Computed values

We ran r2SCAN meta-GGA on monoclinic Ca2Mn3O8 in C2/m and found that its shear modulus is 64 GPa and its Young's modulus is 167 GPa.
When rhombohedral cesium hexafluorobromate(V) (CsBrF6) in R-3 is calculated with r2SCAN meta-GGA, the shear modulus is 6 GPa and the Young's modulus is 16 GPa.
We ran r2SCAN meta-GGA on Cs2CuMnCl6 in C2/m and found that its total magnetic moment per atom is 0.40 μ_B/atom.
When orthorhombic CaCo3Si2 in Imma is calculated with r2SCAN meta-GGA, the heat of formation is -0.40 eV per atom.
When HgNb2O6 in C2/m is calculated with r2SCAN meta-GGA, the volume is 13.6 Å³ per atom.
We ran r2SCAN meta-GGA on orthorhombic Sc5Te2 in Cmcm and found that its heat of formation is -0.75 eV per atom.
We ran r2SCAN meta-GGA on rhombohedral MgTe6O13 in R-3 and found that its total magnetic moment per atom is 0.00 μ_B/atom.
When orthorhombic Ca3Zn in Cmcm is calculated with r2SCAN meta-GGA, the volume is 34.3 Å³ per atom.
We ran r2SCAN+DMFT at 600 K with a fixed double counting on orthorhombic YFe4Si2 in Pnnm and found that its minimum of the magnetic-ion character at the VBM and at the CBM (DMFT, 0 if gapless or if the gap is set by a wide band) is 0.00 % and its DMFT average long-lived local moment per Fe atom is 1.03 μB.
When monoclinic LaCd3(CN2)2F5 in Cm is calculated with HSE06 hybrid DFT, the calculated band gap Eg is 3.55 eV.
We ran r2SCAN+U on BaMnF4 in Cmc21 and found that its shear modulus is 24 GPa and its Young's modulus is 62 GPa.
We ran r2SCAN meta-GGA on the (0001) facet of hexagonal ScNi5 in P6/mmm and found that its surface energy per unit area is 2.12 J m-2.